{"compound": "Ag5AsSe6", "space_group": "C2/m, monoclinic", "method": "r²SCAN", "ε′(633 nm)": 0.59, "imaginary part of the dielectric constant at a wavelength of 633 nm": 4.5}
{"compound": "LaRuIn4", "space_group": "Pmma", "method": "r²SCAN", "Fermi-level DOS projected onto La 5d orbitals (per eV per La atom)": 0.41, "Fermi-level DOS projected onto La 4f orbitals (per eV per La atom)": 0.083, "Fermi-level DOS projected onto Ru 4d orbitals (per eV per Ru atom)": 0.63, "Fermi-level DOS projected onto In 5s orbitals (per eV per In atom)": 0.025, "Fermi-level DOS projected onto In 5p orbitals (per eV per In atom)": 0.25}